According to transition-state theory on RPBE with PBEsol's prefactor, an isolated cobalt adatom on the (111) surface of rhodium subjected to 3% tensile biaxial strain (remark: not checked against measurements) has a rate per path of hopping in the easiest direction (25 °C) of 8e+08 s⁻¹, a rate per path of hopping in the easiest direction (100 °C) of 4.3e+09 s⁻¹, a rate per path of hopping in the easiest direction (250 °C) of 3e+10 s⁻¹ and a rate per path of hopping in the easiest direction (400 °C) of 8.8e+10 s⁻¹.